DFT results

Q: What does PBEsol give for CsTlF2 (space group C2/m)?
A: The volume is 24.1 Å³/atom.

Q: What does r2SCAN give for a neutral arsenic monovacancy in monoclinic Ga2Al2AsSb3 (space group C2) (supercell of 32 atoms)?
A: The computed energy gap between occupied and unoccupied states is 0.000 eV.

Task: estimate the M08-HX result for tin on the vanadium site in orthorhombic NiVO4 (space group Imma) (1-in-6 replacement) (remark: doubtful: the moment doesn't fit the electron count, so bands are partly filled on this k-mesh).
Answer: computed width of the largest electronic gap close to E_F 0.405 eV, computed energy gap between occupied and unoccupied states 0.000 eV, total magnetization of the cell 2 μ_B and largest atomic spin magnetic moment 1.176 μ_B

Q: What does PBEsol give for tetragonal Ag2Al (space group P4/nmm) (remark: doubtful)?
A: The density of states N(E) averaged over approximately E_F ± 0.4 eV is 0.359 states/eV per atom.

Q: What does PBEsol give for a neutral Ca vacancy in CaNiSb2 (space group P4/nmm) (32-atom cell, from the pure elements)?
A: The defect formation energy is 3.24 eV.

Q: What does HSE03 give for a neutral silicon monovacancy (next to 1 Nb, 5 Si and 4 Ti) in monoclinic HfTiNbSi6 (space group Cm) (supercell of 36 atoms)?
A: The density of states N(E) averaged over approximately E_F ± 0.4 eV is 0.455 states/eV per atom.

Q: What does LDA give for ruthenium on the aluminum site in D03 Cu3Al (1-in-8 replacement)?
A: The density of states N(E) averaged over approximately E_F ± 0.4 eV is 0.336 states/eV per atom.

Q: What does LDA give for a (010)-oriented triclinic Au3Ge2 surface (space group P-1) (10.5 Å thick) (remark: doubtful: it includes the strain energy of another functional's geometry)?
A: The surface energy is 0.92 J/m2.

Q: What does HSE06 give for Sb substituting for Te (site 1 of 3) in a sheet of W2SeTe3 (1 in 18)?
A: The computed width of the largest electronic gap close to E_F is 1.329 eV and the computed energy gap between occupied and unoccupied states is 0.000 eV.

Q: What does PBEsol+DMFT give for a (110)-oriented cubic TaTcIrAl surface (space group F-43m) (6.5 Å thick)?
A: The computed band gap is 0.00 eV.

Task: estimate the OFR2 result for Pb substituting for Sb (site 3 of 3) in Sb2Se (space group P-3m1) (1 in 24) (remark: doubtful: it includes the strain energy of another functional's geometry).
Answer: ΔE_sub 0.32 eV

Q: What does PBEsol give for a neutral P vacancy in In3AlN3P (space group P3m1) (32-atom cell, from the pure elements)?
A: The defect formation energy is -0.40 eV.

Task: estimate the r2SCAN result for the (11-20) surface of IrRhZn4Si2 (space group P-6m2) (4.0 Å film).
Answer: mean distance to the closest neighbouring atom 2.367 Å, geometric slab thickness excluding atomic radii 2.386 Å and minimum nearest-neighbour distance 2.252 Å

Task: estimate the r2SCAN result for SrPbGeSe4 (space group Ama2).
Answer: hole eff. mass (directional harmonic avg.) 0.949 mₑ and mixing enthalpy with respect to Ama2 Sr2GeSe4 and Ama2 Pb2GeSe4 -13.48 meV atom⁻¹

Q: What does PBEsol give for tetragonal LaCo2SiP (space group I4mm)?
A: The speed of sound (shear waves, polycrystal) is 3.336 km/s and the Debye temperature from elastic wave velocities is 445.3 K.

Task: estimate the PBEsol result for the (100) surface of Cs2NiBr5 (space group I4mm) (15.0 Å film).
Answer: ionisation energy 5.79 eV